crystal & space group & method & cell volume per atom [Å³ per atom] \\
\hline
Sb4AlNAs4 & I-4 & PET-OMAD-S (machine-learned potential) & 23.8 \\